First-principles data

crystal	space group	method	theoretical band gap [eV]
AgInS2Se2Sn	Imma	G0W0 with spin-orbit coupling	1.06
Li3TeF	Pm-3m	HSE06	3.58